Calculated properties

Zn2TeSe (Cm), +2.4% biaxial strain in the (001) plane, other dimensions held by r2SCAN (remark: without LO-TO splitting) => highest-frequency Γ mode without LO–TO splitting 223 cm⁻¹
AgScSeTe (No. 166), at a pressure of 1 GPa by r2SCAN (remark: without LO-TO splitting) => highest-frequency Γ mode without LO–TO splitting 225 cm⁻¹